Computed values

amorphous In-Zn oxide (In:Zn = 1:3), In atom (with a share of the trapped electrons; neighbours O at 2.09, 2.17 and 2.23 Å; nearest metal Zn at 2.62 Å; 2.74 Å from the defect) at interstitial H (charge -1; as a hydroxyl; nearest metals Zn at 2.3 Å, Zn at 2.5 Å, Zn at 2.7 Å, In at 2.7 Å and In at 2.7 Å) / LAK on r2SCAN geometries (remark: such values missed their lab check, which had only other elements; a learned potential made the glass; it may ionize in a larger cell; metals trap two of the electrons, and in HSE06 such forms are almost never as stable as charge +1) / ¹¹⁵In quadrupolar coupling constant C_Q: -278 MHz / electric-field-gradient (EFG) asymmetry η: 0.71